Computed values

Task: estimate the binary-encounter-Bethe (BEB) theory on Hartree-Fock orbitals with an ωB97M-V threshold result for gaseous Ta(OH)3 (name: trihydroxotantalum) (remark: not checked against measurements; Hartree-Fock's electronic state may differ from DFT's).
Answer: total electron-impact ionization cross section at 50 eV 9.93 Å², total electron-impact ionization cross section at 70 eV 10.6 Å², total electron-impact ionization cross section at 100 eV 10.4 Å², total electron-impact ionization cross section at 200 eV 8.60 Å², total electron-impact ionization cross section at 500 eV 5.24 Å² and total electron-impact ionization cross section at 1000 eV 3.23 Å²